Computed values

Calculations on BaK2S2 [P-3m1] with r2SCAN+D3(BJ) yield an electron effective mass of 0.36 mₑ. With DFT (LDA), we obtain for KO3Br [R3m] (+1.5% shear strain between [0001] and [11-20]) an electron effective mass of 0.51 mₑ.